G0W0@ωB97X-D3(BJ)//ωB97X-D3(BJ) gives gaseous ZrCl3(hfac) (name: trichloro(hexafluoroacetylacetonato)zirconium) (remark: not checked against measurements) a binding energy of occupied level 31 (counted from the highest, with levels of like energy grouped) of 39.0 eV and a binding energy of occupied level 32 (counted from the highest, with levels of like energy grouped) of 39.0 eV. G0W0@ωB97X-D3(BJ)//ωB97X-D3(BJ) gives gaseous MnCp(C2Me2)(CO) (name: (2-butyne)(carbonyl)(cyclopentadienyl)manganese) (remark: not checked against measurements; a ground state's spin is unsure) a binding energy of occupied level 31 (counted from the highest, with levels of like energy grouped) of 24.8 eV, a binding energy of occupied level 32 (counted from the highest, with levels of like energy grouped) of 27.0 eV and a binding energy of occupied level 33 (counted from the highest, with levels of like energy grouped) of 33.3 eV.